Computed values

Within DFT-PBE, CsRbPb2Br6 in P4/mmm is found to have a directionally averaged hole effective mass (harmonic mean) of 0.178 m₀. A two-dimensional structure of ScSbSe2Te was studied in DFT-PBEsol, where its directionally averaged hole effective mass (harmonic mean) equals 0.387 m₀. AgNO2 in Imm2 (+2.4% uniaxial strain parallel to [100]) was studied in rVV10, where its directionally averaged hole effective mass (harmonic mean) equals 1.761 m₀, its E(ε) − E(0) equals 0.362 meV atom⁻¹ and its applied uniaxial stress (σ > 0 for tension) equals 0.321 GPa. WMo3Te8 in P-6m2 was studied in rSCAN (remark: doubtful), where its directionally averaged hole effective mass (harmonic mean) equals 0.616 m₀. ordered In0.5Ga0.5N in P3m1 ((0001) biaxial strain, ε = -2.4%) was studied in DFT-PBEsol (remark: doubtful: the gap is so narrow that the bands may be inverted), where its directionally averaged hole effective mass (harmonic mean) equals 0.139 m₀. rock-salt KF (-2% uniaxial strain parallel to [001]) was studied in DFT-PBEsol (remark: doubtful), where its directionally averaged hole effective mass (harmonic mean) equals 2.463 m₀. Within GLLB-SC, TaLi2AsO6 in R3 is found to have a directionally averaged hole effective mass (harmonic mean) of 2.936 m₀. Within DFT-PBEsol, Zr2PbCaO6 in P4mm (remark: doubtful) is found to have a directionally averaged hole effective mass (harmonic mean) of 1.043 m₀.